DFT results

Crystal  Symmetry  Theory  Remark  Energy of formation [eV/atom]
monoclinic FeCo$_3$  C2/m, #12  DFT-PBEsol  doubtful: it includes the strain energy of another functional's geometry  0.0
rhombohedral Na$_3$SI  R3m, #160  PBEsol+D3  -  -1.4